{"formula": "zinc-blende InP", "sg": "F-43m", "case": "interstitial N", "xc": "r2SCAN+rVV10 with HSE06 band edges", "remark": "a lower state may be missing", "E_rel (e⁻ capture at q = +1) [eV]": 0.33, "Huang–Rhys factor (lower bound) for electron capture in the +1 charge state": 11.3, "classical barrier for nonradiative electron capture in the +1 charge state [eV]": 0.26}
{"formula": "S-doped 2H-MoSe2 (P63/mmc) with 2.08% of Se sites substituted (6.7×10²⁰ cm⁻³)", "case": "bulk layered crystal, periodic array of neutral dopants, at the undoped r2SCAN+rVV10 lattice, no spin-orbit coupling", "xc": "HSE06 on r2SCAN+rVV10 geometries", "remark": "not checked against measurements", "doping-induced valence band edge shift (aligned at the host cores) [eV]": 0.006, "spectral weight retained by the valence band edge [%]": 100, "VBM weight on S [%]": 0.7, "change in CBM energy due to doping, with the host atom cores as reference [eV]": 0.009, "retained spectral weight at the conduction band minimum (CBM) [%]": 99, "atom-projected weight of S at the conduction band edge EC [%]": 0.4}
{"formula": "GaAs(110) surface with each top-layer Ga capped by one OH and each top-layer As by one H", "case": "those unreacted O-H bonds that were held in place (1 per cell) around the step O-H* + MoO2Cl2 → O-MoO2Cl* + HCl, 1.4 nm² cell", "xc": "finite-field PBEsol", "remark": "not checked against measurements; each bond is taken as a local mode", "summed IR stretch intensity (before the step, E ⊥ surface) [km/mol]": 9}
{"formula": "a shorted capacitor of wurtzite ZnO (0001) between N-ended HfN(111) electrodes", "case": "8 cation planes thick, rock-salt HfN strained to fit the film, abrupt single-domain model, at the interface that the polarization points away from", "xc": "r2SCAN+rVV10", "remark": "not checked against measurements; an electrode reconstructed", "2D density of O(film)···Hf(electrode) close contacts [per nm²]": 11.1, "length of the shortest contact between oxygen in the film and hafnium in the electrode [Å]": 2.12, "average O(film)–Hf(electrode) bond length [Å]": 2.12, "2D density of Zn(film)···Hf(electrode) close contacts [per nm²]": 33.3, "length of the shortest contact between zinc in the film and hafnium in the electrode [Å]": 3.41, "average Zn(film)–Hf(electrode) bond length [Å]": 3.42}